Computed values

Task: estimate the r²SCAN ΔSCF on r²SCAN+rVV10 geometries result for a Si atom (in C3H9Si; bonded to 3 C, and to O of the surface) of the adsorbed product of the step O-H* + SiMe3(NMe2) → O-SiMe3* + HNMe2 on hydroxylated α-Al2O3(0001) surface with 5.1 terminal and 5.1 bridging OH groups per nm² (at a coverage of 0.73/nm²) (remark: its lab check passed, but had no case like this; the product may have lower forms).
Answer: Si 2p3/2 core ionization energy (relative to the vacuum level of the surface with no adsorbate, calibrated using one experimental peak) 105.73 eV

Q: What does RPBE//rev-vdW-DF2 give for the reaction Ir(C2H4)2(Cp)* → Ir(C2H4)2* + (Cp)* on Ir(111) precovered with 1.9 (Cp) per nm² (in-plane cell area 1.61 nm²) (remark: the layer has a lower arrangement that the search missed; the path may rise further; any barrier to entering the layer is left out; only an estimate, as no saddle converged)?
A: The saddle-point energy with respect to the gaseous reactant is 2.09 eV.

Task: estimate the all-electron r²SCAN ΔSCF on r²SCAN+rVV10 geometries result for a Br atom (bonded to Ge; one of 4 alike) of gaseous germanium tetrabromide (GeBr4) (isolated gas-phase molecule).
Answer: ΔBE(Br 3d5/2) vs. Br bonded to H in HBr(g) -0.92 eV

Q: What does optB88-vdW//rev-vdW-DF2 give for the reaction NH* → H* + N* on Al-terminated D023-ZrAl3(110) (remark: not checked against measurements)?
A: The energy of reaction with all species adsorbed separately is 0.18 eV.